Simulation summary

At the r²SCAN0 level, ordered PtAs0.5P1.5 in P21 shows a calculated band gap of 2.07 eV. According to HSE06 hybrid DFT, ordered Rb2Te0.5Se0.5 in P4/mmm (remark: without LO-TO splitting) has a highest zone-center phonon of 95 cm-1.